Simulation summary

Fe$_5$Al$_8$ [I-43m] | DFT (r2SCAN) | shear elastic modulus 55.2 GPa | elastic modulus (E) 146 GPa | Poisson's ratio (μ) 0.32 | mass per unit volume 4.81 g/cm^3 | bulk modulus 133 GPa | elastic anisotropy (universal index) 0.35
NiRuSi [Pnma] | DFT (r2SCAN) | shear elastic modulus 103 GPa | elastic modulus (E) 272 GPa | Poisson's ratio (μ) 0.32 | mass per unit volume 8.79 g/cm^3 | bulk modulus 259 GPa | elastic anisotropy (universal index) 0.12
Tutton salt Rb$_2$Cu(SO$_4$)$_2$·6H$_2$O | DFT (r2SCAN) | shear elastic modulus 10.2 GPa | elastic modulus (E) 27.1 GPa | Poisson's ratio (μ) 0.33 | mass per unit volume 2.61 g/cm^3 | bulk modulus 26.7 GPa | elastic anisotropy (universal index) 0.79 [experiment: density 2.57 g/cm³]
Y$_4$MgAg$_2$Zn [R-3m] | DFT (r2SCAN) | shear elastic modulus 24.0 GPa | elastic modulus (E) 63.6 GPa | Poisson's ratio (μ) 0.33 | mass per unit volume 5.61 g/cm^3 | bulk modulus 61.2 GPa | elastic anisotropy (universal index) 0.45
La$_2$NiCoO$_6$ [P2$_1$/c] | r2SCAN+U | shear elastic modulus 71.6 GPa | elastic modulus (E) 188 GPa | Poisson's ratio (μ) 0.31 | mass per unit volume 7.11 g/cm^3 | bulk modulus 165 GPa | elastic anisotropy (universal index) 0.16
ScHfMn$_4$ [F-43m] | DFT (r2SCAN) | shear elastic modulus 82.8 GPa | elastic modulus (E) 186 GPa | Poisson's ratio (μ) 0.12 | mass per unit volume 7.66 g/cm^3 | bulk modulus 82.6 GPa | elastic anisotropy (universal index) 0.08
BaRh$_2$Bi$_2$ [P2$_1$/m] | r2SCAN+rVV10 | shear elastic modulus 24.5 GPa | elastic modulus (E) 67.3 GPa | Poisson's ratio (μ) 0.37 | mass per unit volume 10.2 g/cm^3 | bulk modulus 86.4 GPa | elastic anisotropy (universal index) 0.78
Ga$_2$GeSe [I-42d] | DFT (r2SCAN) | shear elastic modulus 35.7 GPa | elastic modulus (E) 89.3 GPa | Poisson's ratio (μ) 0.25 | mass per unit volume 5.09 g/cm^3 | bulk modulus 59.6 GPa | elastic anisotropy (universal index) 0.49
LaNiAl$_{11}$ [C2/m] | DFT (r2SCAN) | shear elastic modulus 41.3 GPa | elastic modulus (E) 107 GPa | Poisson's ratio (μ) 0.30 | mass per unit volume 3.73 g/cm^3 | bulk modulus 87.2 GPa | elastic anisotropy (universal index) 0.78
Ti$_8$Ni$_3$Pd [P4/mmm] | DFT (r2SCAN) | shear elastic modulus 61.0 GPa | elastic modulus (E) 161 GPa | Poisson's ratio (μ) 0.32 | mass per unit volume 6.21 g/cm^3 | bulk modulus 151 GPa | elastic anisotropy (universal index) 0.83
Co$_2$Rh [Cm] | DFT (r2SCAN) | shear elastic modulus 94.0 GPa | elastic modulus (E) 248 GPa | Poisson's ratio (μ) 0.32 | mass per unit volume 10.2 g/cm^3 | bulk modulus 227 GPa | elastic anisotropy (universal index) 0.25
NaPuW$_2$O$_8$ [I-4] | DFT (r2SCAN) | shear elastic modulus 29.3 GPa | elastic modulus (E) 77.8 GPa | Poisson's ratio (μ) 0.33 | mass per unit volume 7.93 g/cm^3 | bulk modulus 75.3 GPa | elastic anisotropy (universal index) 1.2